baddeleyite-type HfO₂, tungsten dopant on a hafnium site adjacent to hydrogen in an interstitial position, charge 0, spin 1/2, about C1 symmetry, nucleus: Hf with 7 O at 2.06 to 2.25 Å, 3.5 Å from the atom with the most spin | DD-PBE0 on HSE06 geometries | spin density integrated over the atom's Voronoi cell 0.003 electrons
α-cristobalite SiO₂(101) with a single-silanol density of 4.9 nm⁻², reaction O-Al(iBu)2* + NH3 → O-Al(iBu)(NH2)* + isobutane (co-reactant's ligand exchange; following O-H* + Al(iBu)3 → O-Al(iBu)2* + isobutane; the grafted Al is bonded to one O and one OH of the surface), cell area 1.63 nm² | transition-state theory on rev-vdW-DF2//r2SCAN+rVV10 (remark: r2SCAN+rVV10 missed its lab check on barriers; a barrierless path may exist) | log10 of the first-order rate constant in s⁻¹ for barrier crossing from the adsorbed state at 400 °C 7.1